First-principles data

[TASK] interstitial C near the interface of amorphous HfO2 on amorphous InGaZn4O7, 4.5 Å into the amorphous InGaZn4O7 from interface 2, bonded to 3 O at charge +4, bonded to 1 Ga + 2 O at charge +2 (remark: one site in one model; a metastable level in HSE06; the glass itself may hold the carrier; includes a wider rearrangement of the stack; the defect moves or rebonds away from this site; not converged with the cell's size; the same calculation in HSE06 missed its lab check): transition level above valence band of amorphous InGaZn4O7 (+4/+3) = 1.80 eV, transition level above valence band of amorphous InGaZn4O7 (+3/+2) = 0.73 eV